Computed values

rhombohedral PdAu in R-3m, #166, +1.6% (0001) biaxial strain; EAM (force field); strain energy per atom: 5.116 meV per atom; mean biaxial stress (tension positive): 3.106 GPa